First-principles data

HSE06 gives the (0 0 1) surface of Zr6C2N (P42/mnm, No. 136) (10.0 Å thick) a DOS within ~0.2 eV of E_F of 0.574 states/eV per atom. PBEsol predicts that the (10-10) surface of ZrNi2Sn (P63/mmc, No. 194) (3.7 Å thick) has a DOS within ~0.2 eV of E_F of 0.817 states/eV per atom. MGGAC gives the (1 0 0) surface of ScSnTe (P4/nmm, No. 129) (10.1 Å thick) a DOS within ~0.2 eV of E_F of 0.532 states/eV per atom. HISS predicts that the (1 0 0) surface of Sc4FeCo3 (I4/mmm, No. 139) (8.7 Å thick) has a DOS within ~0.2 eV of E_F of 0.242 states/eV per atom and a highest spin magnetic moment among all atomic sites of 2.724 μB. r2SCAN+D3(BJ)-ATM+SOC gives the (11-20) surface of AuCu5Sn6 (R-3) (3.6 Å film) a DOS within ~0.2 eV of E_F of 0.549 states/eV per atom. HSE06 predicts that the (1 0 0) surface of Sc6RuCo (I4/mmm, No. 139) (8.9 Å thick) has a DOS within ~0.2 eV of E_F of 0.532 states/eV per atom, a spin polarisation near the Fermi level of 45.92 % and a highest spin magnetic moment among all atomic sites of 1.650 μB. r2SCAN+D3(BJ) predicts that the (1 1 0) surface of Hf5In3 (P4/mmm, No. 123) (6.5 Å thick) has a DOS within ~0.2 eV of E_F of 1.119 states/eV per atom. r2SCAN predicts that the (0 0 1) surface of NiAu2 (C2/m, No. 12) (13.4 Å thick) has a DOS within ~0.2 eV of E_F of 0.598 states/eV per atom, a spin polarisation near the Fermi level of -47.20 % and a highest spin magnetic moment among all atomic sites of 0.662 μB. r2SCAN predicts that the (1 1 0) surface of HfZrAg2 (P4mm, No. 99) (12.1 Å thick) has a DOS within ~0.2 eV of E_F of 0.645 states/eV per atom. PBEsol predicts that the (110) surface of WSb2S (C2/m) (15.6 Å film) has a DOS within ~0.2 eV of E_F of 0.297 states/eV per atom. HISS gives the (0 0 1) surface of Rh8Ni (I4/mmm, No. 139) (3.8 Å thick) a DOS within ~0.2 eV of E_F of 1.104 states/eV per atom. rev-vdW-DF2 gives the (10-10) surface of LaScCu4 (P6/mmm, No. 191) (3.7 Å thick) (remark: doubtful) a DOS within ~0.2 eV of E_F of 0.980 states/eV per atom. HSE06 gives the (100) surface of MgLaRhGe2 (I-4m2) (6.2 Å film) a DOS within ~0.2 eV of E_F of 0.442 states/eV per atom. LDA predicts that AuCu2Zn (Pmmm) has a DOS within ~0.2 eV of E_F of 0.277 states/eV per atom and a ⟨v_F⟩ of 10.02 10⁵ m/s. PBEsol predicts that the (11-20) surface of CaLaPd2As2 (P-3m1, No. 164) (8.6 Å thick) has a DOS within ~0.2 eV of E_F of 0.733 states/eV per atom. vdW-DF-C09 gives the (1 0 1) surface of AuAg2S2 (I4/mmm, No. 139) (10.8 Å thick) a DOS within ~0.2 eV of E_F of 0.284 states/eV per atom. v2-sregTM predicts that the (1 0 0) surface of CaRhPtGa2 (P4/nmm, No. 129) (6.4 Å thick) (remark: doubtful) has a DOS within ~0.2 eV of E_F of 0.374 states/eV per atom. AM05 predicts that the (1 0 1) surface of Y5PtZn4 (P4/mmm, No. 123) (13.8 Å thick) has a DOS within ~0.2 eV of E_F of 0.995 states/eV per atom. EV93 predicts that Au6Ag2In (C2/m) (remark: doubtful) has a DOS within ~0.2 eV of E_F of 0.245 states/eV per atom. TM gives the (1 0 0) surface of Pt4Ag5 (I4/mmm, No. 139) (8.5 Å thick) a DOS within ~0.2 eV of E_F of 0.722 states/eV per atom. PBEsol predicts that β-nickel sulphide has a DOS within ~0.2 eV of E_F of 0.487 states/eV per atom. r2SCAN predicts that the (001) surface of Au12Ge (Im-3) (3.8 Å film) (remark: doubtful) has a DOS within ~0.2 eV of E_F of 0.375 states/eV per atom. HISS gives the (1 0 0) surface of Ru2CoNiAl4 (I4/mmm, No. 139) (8.3 Å thick) a DOS within ~0.2 eV of E_F of 0.368 states/eV per atom. r2SCAN predicts that the (100) surface of Mg3Ag3Zn2 (Immm) (5.0 Å film) has a DOS within ~0.2 eV of E_F of 0.442 states/eV per atom. r2SCAN+SOC predicts that the (11-20) surface of LaZnAsN (R3m, No. 160) (7.9 Å thick) has a DOS within ~0.2 eV of E_F of 0.649 states/eV per atom. PBEsol gives the (10-11) surface of CoNi4 (R-3m) (6.3 Å film) a DOS within ~0.2 eV of E_F of 1.435 states/eV per atom, a spin polarisation near the Fermi level of -77.57 % and a highest spin magnetic moment among all atomic sites of 1.815 μB. HSE03 predicts that the (100) surface of BaMgPtGe2 (I-4m2) (4.4 Å film) (remark: doubtful) has a DOS within ~0.2 eV of E_F of 0.424 states/eV per atom. r2SCAN predicts that the (1 1 0) surface of TaRu2Fe (Fm-3m, No. 225) (8.6 Å thick) has a DOS within ~0.2 eV of E_F of 0.690 states/eV per atom, a spin polarisation near the Fermi level of -12.24 % and a highest spin magnetic moment among all atomic sites of 3.391 μB. MS-PBEl gives the (100) surface of IrCuB (Fdd2) (8.6 Å film) a DOS within ~0.2 eV of E_F of 0.349 states/eV per atom. HSE06 predicts that the (1 0 1) surface of cobalt digermanide (I4/mcm, No. 140) (5.6 Å thick) has a DOS within ~0.2 eV of E_F of 0.284 states/eV per atom. LDA predicts that a (0001)-oriented film of Cu2Sn3 (around 13 angstroms thick, outermost tin swapped out for antimony) has a DOS within ~0.2 eV of E_F of 0.433 states/eV per atom. PBEsol predicts that the (1 0 1) surface of Ca2Mg3La (P4/mmm, No. 123) (11.1 Å thick) has a DOS within ~0.2 eV of E_F of 1.056 states/eV per atom.